Simulation summary

At the r2SCAN with HSE06 band edges level, a lithium substitutional on cadmium in orthorhombic CdCu₂SiSe₄ (Pmn2₁) (defect formation energy minimized over growth conditions) shows a midgap formation energy of 0.00 eV.
At the r2SCAN with HSE06 band edges level, the antimony self-interstitial in cubic Au₃Y₃Sb₄ (I4̄3d) (defect formation energy minimized over growth conditions) (remark: further charges may be stable) shows a midgap formation energy of 2.71 eV.
At the r2SCAN+rVV10 with HSE06 band edges level, a fluorine substitutional on selenium in hexagonal ordered W₀.₈₇₅Mo₀.₁₂₅Se₂ (P6̄m2) (defect on 6n (0.5, 0.5, 0.37), at its most favourable allowed chemical potentials) shows a midgap formation energy of 1.75 eV.
According to r2SCAN+rVV10 with HSE06 band edges, a vanadium substitutional on magnesium in cubic ordered Mg₀.₂₅Cd₀.₇₅S (P4̄3m) (defect formation energy minimized over growth conditions) has a midgap formation energy of 0.48 eV.
According to r2SCAN with HSE06 band edges, antisite tellurium on the sulfur sublattice in monoclinic ordered ZnTe₀.₅S₀.₅ (Cm) (2a (0.92, 0, 0.28), allowed μi giving the lowest defect ΔHf) has a midgap formation energy of -0.07 eV.
According to r2SCAN with HSE06 band edges, the silicon self-interstitial in 24R-SiC (R3m) (defect formation energy minimized over growth conditions) (remark: further charges may be stable) has a midgap formation energy of 7.56 eV.
At the r2SCAN+rVV10 with HSE06 band edges level, hydrogen in an interstitial position in tetragonal Ga₂TeS₄ (I4/m) (defect formation energy minimized over growth conditions) (remark: further charges may be stable) shows a midgap formation energy of 1.50 eV.
At the r2SCAN+rVV10 with HSE06 band edges level, antisite antimony on the arsenic sublattice in cubic ordered GaSb₀.₇₅As₀.₂₅ (P4̄3m) (defect formation energy minimized over growth conditions) (remark: Its formation energy is below zero at every Fermi level, so either the crystal takes up this defect in bulk, or a competing phase that would limit it isn't listed) shows a midgap formation energy of -0.15 eV.